Computed values

compound  symmetry  case  functional  density of states within about 0.4 eV of the Fermi level [states/eV per atom]
full-Heusler ZrRu₂Sn  -  aluminum dopant on a tin site (Al_Sn), 1/8 substitution  rev-vdW-DF2  0.345
Nb₃Ru₇Ir₂  P4̄m2  neutral ruthenium vacancy defect (v_Ru) (site 1 of 4), supercell of 48 atoms  r²SCAN+D3(BJ)-ATM  0.934
ZrCu₄Al  F4̄3m  silicon dopant on an aluminum site (Si_Al), 1/4 substitution  DFT-r2SCAN  0.571
Zr2Sb  I4/mmm  neutral Zr vacancy (8-fold site), 30-atom cell  GAM  0.772